Calculated properties

CaPb$_{4}$S$_{5}$ (I4/m) was studied in PBEsol, where its hole mass (harmonic mean over directions) equals 0.338 m_e, its shear modulus (Hill average) equals 32.53 GPa, its Young's modulus (Hill average) equals 82.65 GPa, its elastic constant C11 equals 128.3 GPa, its elastic constant C12 equals 32.59 GPa and its elastic constant C13 equals 17.73 GPa.

Within SCAN, ordered Al$_{0.5}$In$_{0.5}$GaO$_{3}$ (Cm) (remark: doubtful) is found to have a hole mass (harmonic mean over directions) of 1.537 m_e.